Simulation summary

Within DFT (r2SCAN), Ba1 Cu8 Sc1(0001) (space group R3m) (another termination) is found to have a surface formation energy of 0.73 J m-2.
The (0001) surface of CaAl2Si2 (space group P-3m1) was studied in DFT-PBE, where its surface formation energy equals 0.82 J m-2.
Ba1 Cu1(0001) (space group R-3m) was studied in DFT (r2SCAN), where its surface formation energy equals 0.25 J m-2.
The (110) surface of BaAuBi (space group F-43m) was studied in DFT (r2SCAN), where its surface formation energy equals 0.35 J m-2.